Calculated properties

optB88-vdW gives NiTe (I4/m, tetragonal) an electronic density of states near the Fermi level (within about 0.2 eV) of 0.702 states/eV per atom.